Within OFR2, NaTe in P63/mmc (at 0.5 GPa) is found to have a calculated E_g of 0.0 eV.

intermetallic TaPd₂Au in R3̄m, No. 166 was studied in WC, where its calculated E_g equals 0.0 eV.

Ag₂KPO₄ in I4̄2m, No. 121 was studied in LC-ωPBE, where its calculated E_g equals 8.0 eV.

Within r2SCAN+D3(BJ), C8H24Cl2CuN4O8 in P-1 (remark: doubtful: the cells may be in different spin or electronic states, so their differences needn't come from the stated change) is found to have a calculated E_g of 1.6 eV.